Calculations on gaseous SiBr(NMe2)⁺ (doublet, cation of: bromo(dimethylamido)silicon) with ωB97X-D3(BJ) yield a Hirshfeld partial charge on silicon of 0.60 e, a Hirshfeld partial charge on bromine of 0.15 e, a q_Hirshfeld(NMe2) of 0.24 e, a Hirshfeld spin population on the Si atom of 0.72, a Hirshfeld spin population on the Br atom of 0.19 and a Hirshfeld spin pop. on NMe2 of 0.09.
With r2SCAN+rVV10, we obtain for HBr adsorbed on clean Ge(100)-p(2×2) with tilted dimers, 1.6 molecules nm⁻² (surface area of 1.28 nm² per cell) (remark: this method missed its lab check on level shifts) a valence-band maximum (VBM) of the upper half-slab on the absolute vacuum scale of -5.45 eV and a local LUMO energy in the slab's upper half (vacuum level as zero) of -4.72 eV.
Calculations on a vanadium-for-Ta substitution in B-tantalum(V) oxide with DD-RSH-CAM yield a closest vanadium–oxygen distance, charge state +2 of 1.59 Å, an off-center distance of the V dopant, charge state +2 of 0.26 Å, a closest vanadium–oxygen distance, charge state 0 of 1.60 Å, an off-center distance of the V dopant, charge state 0 of 0.05 Å, a closest vanadium–oxygen distance, charge state -1 of 1.65 Å and an off-center distance of the V dopant, charge state -1 of 0.10 Å.
Calculations on Al in place of Hf paired with a vacancy of O at the 180° domain wall on (010) in polar orthorhombic (Pca21) Hf0.5Zr0.5O2 (with the tetragonal pattern kept and the polar layers in register, cations ordered in planes that alternate along c, charge +1, defect at (0, 0, 0) and (0.25, -0.25, -0.25) of the non-polar parent's cell, 3-fold O site, one defect per 53 Å² of wall) with r2SCAN+rVV10 (remark: not checked against measurements; uncorrected for its images' field, which can attract the wall) yield an absolute domain-to-domain energy difference of the defect of 0.139 eV.
Calculations on barium magnesium germanide (BaMg₂Ge₂) (I4/mmm) (r2SCAN-optimized geometry) with DFT-PBEsol yield an average Fermi velocity of 5.05 ×10⁵ m/s.
With r2SCAN ΔSCF on r2SCAN+rVV10 geometries, we obtain for a C atom (in C6H15HfO3; bonded to 3 H and C; one of 4 alike) of the adsorbed product of the step O-Hf(OiPr)3* + H2O → O-Hf(OH)(OiPr)2* + iPrOH (earlier: Hf(OiPr)4 monomer binds at O-H and loses OiPr as iPrOH) on α-cristobalite SiO₂(101) surface with 4.9 single silanol groups per nm² (adsorbed at a surface density of 0.61 × 10¹⁴ per cm²) (remark: its lab check passed, but had no case like this; the product may have lower forms) a C 1s binding energy (referenced to the vacuum level of the adsorbate-free surface, calibrated to one measured line) of 290.05 eV.
With RPBE//r2SCAN+rVV10, we obtain for the reaction O-H* + SiCl4 → O-SiCl3* + HCl (first ligand exchange) on hydroxylated monoclinic ZrO₂(1̄11) with 4.5×10¹⁴ cm⁻² bridging OH groups (A = 1.33 nm² per surface cell) (remark: r2SCAN+rVV10 missed its lab check on barriers; the products lie above the transition state; the saddle covers only part of the step) a forward reaction barrier from the adsorbed state of 0.11 eV, a transition-state energy relative to the separated reactants of 0.13 eV and an overall activation energy, largest rise from any state to a later one, with desorption included of 0.13 eV.
With RPBE//rev-vdW-DF2, we obtain for loss of one H atom from adsorbed SiH₂I₂ to the surface, forming SiHI₂* and H*, on Si-terminated MoSi₂(112) in the tetragonal phase (remark: not checked against measurements) a reaction energy with each species adsorbed separately of -1.18 eV.
Calculations on C_Mg in rock-salt magnesia (1E20 defects/cm3 of charge +2, C relaxes away from the ideal site, phonon scattering by carriers not included) with r2SCAN + T-matrix and Boltzmann transport (remark: this method missed its lab check on dopants that give free carriers; the defect's scattering is probably a little low) yield a mean phonon relaxation rate due to defect scattering at 2 THz of 3.8 ns⁻¹, a mean phonon relaxation rate due to defect scattering at 3 THz of 16 ns⁻¹, a mean phonon relaxation rate due to defect scattering at 4 THz of 39 ns⁻¹, a mean phonon relaxation rate due to defect scattering at 6 THz of 220 ns⁻¹, a mean phonon relaxation rate due to defect scattering at 8 THz of 250 ns⁻¹ and a mean phonon relaxation rate due to defect scattering at 12 THz of 270 ns⁻¹.
With B2GP-PLYP-D3(BJ)//ωB97X-D3(BJ), we obtain for the gas-phase dissociative ionization e⁻ + SnMe3F → SnMe2F⁺ + CH3 + 2 e⁻ (remark: not checked against measurements) a thermochemical threshold Eth(0 K) of 9.95 eV.
Calculations on AlH(CH₃)Cl(a) → AlH(CH₃)(a) + Cl(a) on CoAl(110)-Al/Co with rev-vdW-DF2 yield a TS Al···Cl distance (bond cleavage) of 2.54 Å, a magnitude of the TS imaginary frequency with the slab atoms held fixed of 65 cm⁻¹, a net Bader charge of the adsorbate at the transition state of 0.05 e and a ΔE_ZPE‡ for the forward reaction of -0.01 eV.
Calculations on SiHCl* → SiH* + Cl* on the Si-terminated NiSi₂(111) surface with harmonic transition-state theory on r2SCAN+rVV10//rev-vdW-DF2 (remark: the same calculation in rev-vdW-DF2 missed its lab check on barriers) yield a log10 of the rate constant of the forward reaction in s⁻¹ at 200 °C of 9.5, a log10 of the rate constant of the forward reaction in s⁻¹ at 300 °C of 10.1, a log10 of the rate constant of the forward reaction in s⁻¹ at 400 °C of 10.4 and a log10 of the reverse rate coefficient in s⁻¹ per surface site at 300 °C, for unit coverages of the reacting species of 6.8.
With r2SCAN+rVV10, we obtain for monoclinic (P21/c) HfO2 with Y on 12.5% of the cation sites and compensating vacancies on 3.12% of the O sites (stress-free, one quasi-random Hf28Y4O62 cell) a smallest pseudocubic lattice constant of 5.142 Å, an intermediate axis length of the pseudocubic unit cell of 5.198 Å and a longest pseudocubic lattice constant of 5.297 Å.
With r2SCAN+rVV10, we obtain for a parallel-aligned MoSe₂ bilayer undergoing in-plane interlayer translation from AbA BcB to AbA CaC registry (-4% in-plane biaxial strain, sites labeled bottom to top, uppercase for anions and lowercase for cations) (remark: not checked against measurements) a fixed lattice constant (a = (1 + ε)a_monolayer at the applied strain ε) of 3.170 Å, a change in the electrostatic potential discontinuity, top-side minus bottom-side vacuum of 69.2 mV, a switchable vertical polarization in 2D (half the absolute difference in areal dipole density between the two states) of 0.306 pC/m, an Eb of 22.13 meV Å⁻², an interlayer sliding barrier of 12.37 meV per unit cell and an E_barrier/A for interlayer sliding of 1.422 meV Å⁻².
With r2SCAN+rVV10, we obtain for monoclinic HfO₂, space group P21/c, with La on 6.25% and Ta on 6.25% of cation sites (polar-phase (001) in-plane lattice, ε∥ = 0%, this phase in its lowest-energy epitaxial orientation, single quasirandom Hf₂₈La₂Ta₂O₆₄ supercell) an effective coordination number of O of 3.3 and an average bond length of O of 2.127 Å.
With TASK on r2SCAN geometries, we obtain for SiGe (F-43m) with B on 1.56% of the Ge sites (3.7×10²⁰ cm⁻³) (ordered alloy, periodic array of neutral dopants, at the undoped r2SCAN lattice, no spin-orbit coupling) (remark: the same calculation in HSE06 missed its lab check) an optical m* for p-type carriers of 0.275 m₀ and an unscreened Drude plasma energy of 1.36 eV.
Calculations on F_C in 4H-carborundum (at the k site of the C sublattice, magnetization 1 μB (charge state 0) and 0 μB (charge state -1), metastable geometry in charge state -1) with HISS yield a mass-weighted displacement ΔQ between charge states 0 and -1 of 1.25 amu^½ Å and a maximum ionic displacement between the 0 and -1 charge states of 0.17 Å.
With r2SCAN-D4//ωB97X-D3(BJ), we obtain for the gas-phase oxidative addition Ir(acac)(CO)2 + HCl → IrH(acac)Cl(CO)2 (acac: acetylacetonate) (remark: the same calculation in ωB97M-V missed its lab check on transition metals' reaction enthalpies) an enthalpy of reaction at 298 K of -49.1 kJ/mol.
Calculations on an O atom (bonded to 1 In, 1 Ga and 1 Zn; 3.80 Å from the defect) at interstitial H (charge -1; as H on metal; nearest metals Ga at 1.7 Å, Ga at 1.7 Å, Ga at 2.8 Å, Ga at 3.1 Å and Zn at 3.3 Å) in amorphous In-Ga-Zn-O (In:Ga:Zn = 2:1:1) with DFT-r2SCAN (remark: such values missed their lab check; a learned potential made the glass; usually not the lowest form at this charge) yield a C_Q (e²qQ/h) of ¹⁷O of 5.31 MHz and an asymmetry ηQ of the quadrupole coupling tensor of 0.52.
Calculations on an O atom (bonded to 3 Ga; 2.89 Å from the defect) at an O vacancy holding two H (charge +2; as one H on metal and a hydroxyl; the missing O was bonded to 3 Ga; nearest metals Ga at 1.8 Å, Ga at 1.9 Å, Ga at 2.2 Å, Ga at 2.8 Å and Ga at 2.9 Å) in amorphous Ga₂O₃ (a-Ga₂O₃) with DFT-r2SCAN (remark: such values missed their lab check; a learned potential made the glass) yield a C_Q (e²qQ/h) of ¹⁷O of 5.43 MHz and an asymmetry ηQ of the quadrupole coupling tensor of 0.63.
With RPBE ΔSCF on r2SCAN+rVV10 geometries, we obtain for a C atom (in C2H5S; bonded to 2 H, C and S) of the adsorbed product of the step EtSH → SEt* + H* (EtSH dissociates at a bond to H) on adsorbate-free Cu (111) facet (adsorbed at a surface density of 1.14 × 10¹⁴ per cm²) (remark: its lab check passed, but had no case like this; the product may have lower forms) an EB(C 1s) (EF = 0, calibrated to one experimental line) of 284.59 eV.
With DFT-HSE06, we obtain for an O vacancy near the interface of amorphous HfO2 on amorphous InGaZnO4 (1.1 Å into the amorphous HfO2 from interface 1, total charge +2, reaction: H in the O vacancy + H on a nearby anion → the vacancy + H2) (remark: one path at one site in one model; the H2 is bound to the site; not checked against measurements) an activation energy of the forward reaction of 0.70 eV, a back-reaction barrier, Eb,rev of 0.06 eV and a reaction energy of 0.64 eV.
With ωB97M-V/SMD//B3LYP-D4 with 12 explicit outer waters, we obtain for [PtCl₄(H₂O)₂] in water (octahedral, spin multiplicity 1) a net intrinsic atomic orbital charge of the outer-sphere water molecules of 0.34 e.
With DFT-HSE06, we obtain for Si_Hf in monoclinic hafnium dioxide (charge +1, spin 1/2, about C1 symmetry, nucleus: Hf with 7 O at 2.05 to 2.23 Å, 2.19 Å from the atom with the most spin) (remark: the isotropic part lacks core polarization) a Hf-177 isotropic HFCC of -8.68 MHz and a dipolar ¹⁷⁷Hf hyperfine coupling constant T (A∥ = a_iso + 2T) of 0.27 MHz.
With r2SCAN-D4//ωB97X-D3(BJ), we obtain for the gas-phase dissociation InHFCl → InHCl + F (remark: not checked against measurements) a BDE(0 K) of 4.73 eV.
With DFT-r2SCAN, we obtain for fcc Al(111) with one surface Al vacancy per cell (111 Å² surface cell) (remark: not checked against measurements) a fraction of reflected electrons with conserved in-plane wavevector of 0.73 and an interband reflection probability of electrons of 0.05.
Calculations on an O atom (of a hydroxyl; neighbours In at 2.06 Å (which has 5 O), In at 2.10 Å (6 O); H at 0.988 Å; 0.99 Å from the defect) at interstitial H (charge +1; as a hydroxyl; nearest metals In at 2.6 Å, In at 2.6 Å, Ga at 2.8 Å, Zn at 3.1 Å and In at 3.1 Å) in amorphous InGaZnO4 of low density (5.53 g/cm³) with LAK on r2SCAN geometries (remark: such values missed their lab check; a learned potential made the glass; includes a lasting rearrangement of the glass; the sign means little, as η is near 1) yield a C_Q (e²qQ/h) of ¹⁷O of 5.60 MHz and an asymmetry ηQ of the quadrupole coupling tensor of 0.97.
With r2SCAN on r2SCAN+rVV10 geometries, we obtain for one Kr atom in amorphous SiO₂ (OH/Si = 1/6, modeled as Si₃₆O₇₅H₆) (at the bottleneck of one simulation cell, centered 0.87 Å from the nearest atom of the unperturbed glass, shortest guest–host contact Kr···H 2.74 Å) (remark: not checked against measurements; the glass is a bond-switching model) an Ea for permeation (highest transition state on the easiest route through the glass vs. the free gas) of 1.28 eV and a diffusion barrier (highest point on the lowest-barrier path through the glass, relative to the lowest-energy site) of 1.23 eV.
With RPBE//r2SCAN+rVV10, we obtain for the reaction Y* + 3 F* → Y vacancy + YF3(g) at a top Y atom (originally bonded to 3 O and 3 F) on fluorine-terminated bixbyite-type Y₂O₃(111) with a F surface density of 3.1 nm⁻² (surface area of 1.94 nm² per cell) (remark: not checked against measurements) a desorption energy (E_des) of the etch product of 6.10 eV.
Calculations on wurtzite-structure AlN containing 4.17 at.% zinc and 4.17 at.% hafnium relative to total cations (no applied stress, one SQS realization with cell contents Al₄₄Zn₂Hf₂N₄₈, uniformly poled (one domain)) with DFT-PBEsol (remark: not checked against measurements) yield a stiffness matrix element C11 of 357 GPa, a stiffness matrix element C12 of 137 GPa, a stiffness matrix element C13 of 113 GPa, a stiffness matrix element C33 of 325 GPa and a stiffness matrix element C44 of 104 GPa.
With DFT-r2SCAN, we obtain for an O atom (bonded to 2 Ga and 1 Zn; 3.70 Å from the defect) at interstitial H (charge -1; as a hydroxyl; nearest metals Zn at 2.5 Å, In at 2.7 Å, Ga at 2.8 Å, In at 2.8 Å and In at 3.0 Å) in amorphous In-Ga-Zn-O (In:Ga:Zn = 1:3:2) (remark: not checked against measurements; a learned potential made the glass; metals trap two of the electrons, and in HSE06 such forms are almost never as stable as charge +1; includes a lasting rearrangement of the glass; without the cell's charged background, about 0.2 eV higher per unit of positive charge; with the core hole its sign may differ) an O 1s BE shift (initial state only) vs. mean O BE of the defect-free film of 0.03 eV and a change in the atom's initial-state O 1s binding energy on introducing the defect of 0.00 eV.
Calculations on interstitial H in zinc-blende GaAs (F-43m) (charge +1, C3v symmetry, local vibrational mode: the highest of 2, mainly a stretch of As-H) with RPBE at r2SCAN's lattice (remark: rough, as the stretch pulls hard on its neighbours) yield an ω_harm (64-site cell, 1 k-point) of 2055 cm⁻¹.